DFT results

formula & symmetry & case & method & result \\
\hline
Ba2SrPbPt2O6 & Cm & - & r2SCAN & average volume per atom 16.6 A^3/atom \\
Zr$_{4}$RuCu & Cmmm, orthorhombic & ε$_{biax}$ = +1% in the (100) plane & HISS & near-Fermi-level density of states (DOS, window half-width ≈ 0.2 eV) 0.499 states/eV per atom; elastic strain energy 2.703 meV atom⁻¹; avg. in-plane stress (+ = tension) 2.201 GPa \\